Computed values

| Compound | System | Method | Remark | Result |
|---|---|---|---|---|
| Si(111), with one H on each top Si atom | etch step (*Si)3Si(NH2) + HCl(g) → (*Si)2SiCl(NH2) + *SiH (HCl breaking the Si-Si back bond), 1.15 nm² cell | r²SCAN+rVV10 | this method missed its lab check on barriers; a lower path may exist | reaction barrier measured from the adsorbed initial state 1.65 eV; ETS (relative to separated reactants) 1.28 eV; Ea,rev 1.24 eV |
| methylated a-SiO2 slab modeling SiOCH, bearing 2.8 Si-CH3 groups and 1.4 OH groups per nm² | reaction O-H* + HfCp(NMe2)3 → O-Hf(NMe2)3* + CpH (HfCp(NMe2)3 = (cyclopentadienyl)tris(dimethylamido)hafnium), 1.45 nm² supercell | ωB97M-V//r²SCAN+rVV10 | r2SCAN+rVV10 missed its lab check on barriers; one patch of a glass that a learned potential made; the slab may have a lower form | energy barrier with respect to the adsorbed state 1.28 eV; apparent activation energy relative to the separated reactants 0.24 eV |
| clean (2×1)-reconstructed Si0.5Ge0.5(001) under −2.0% epitaxial strain, matched to Si | reaction SiH2Cl2(g) → SiHCl2* + H* (dissociative adsorption) at the two atoms of one dimer (bare Si and bare Si), 2.36 nm² surface cell | RPBE//r²SCAN+rVV10 | r2SCAN+rVV10 missed its lab check on barriers; one random arrangement of the alloy | activation energy with respect to the adsorbed reactant 0.24 eV; TS energy vs. separated reactants 0.45 eV; Ea,rev 1.97 eV; overall barrier height, largest energy difference between any state and a later, higher one 0.45 eV |
| amorphous Si3N4 with 4.3 NH2 and 4.3 NH per nm² | reaction N-H* + AlHMe2 → N-AlHMe* + CH4 (AlHMe2 = hydridodimethylaluminium), 1.16 nm² cell | rev-vdW-DF2//r²SCAN+rVV10 | r2SCAN+rVV10 missed its lab check on barriers; a higher saddle may lie on the way; its edge-sharing tetrahedra may be unusually reactive; one patch of a glass that a learned potential made; the slab has a lower form | energy barrier with respect to the adsorbed state 1.14 eV; apparent activation energy relative to the separated reactants -0.56 eV |